Computed values

| formula | space group | case | method | density of electronic states g(E) within roughly 0.2 eV on either side of the Fermi level [states/eV per atom] |
|---|---|---|---|---|
| 1T-PdSe2 | P-3m1, no. 164 | nanosheet, 4-layer-thick film | LDA+SOC | 0.417 |